Simulation summary

CaRh3Sn2 (P6/mmm) | r2SCAN+SOC (remark: doubtful) | average DOS within approximately ±0.2 eV of the Fermi level: 0.363 states/eV per atom
tetragonal RuTi7 (I4/mmm) | DFT (PBEsol) | average DOS within approximately ±0.2 eV of the Fermi level: 1.703 states/eV per atom | Voigt–Reuss–Hill shear modulus: 33.20 GPa | isotropic Young's modulus in the Voigt–Reuss–Hill (VRH) scheme: 91.98 GPa | elastic stiffness c11: 195.8 GPa | elastic stiffness c12: 101.7 GPa | elastic stiffness c13: 107.8 GPa
Ca2PdPtAu2Al4 (Amm2) | HSE06 hybrid DFT | average DOS within approximately ±0.2 eV of the Fermi level: 0.423 states/eV per atom
InGaAs2 (Cmmm) | DFT (PBEsol) | average DOS within approximately ±0.2 eV of the Fermi level: 0.489 states/eV per atom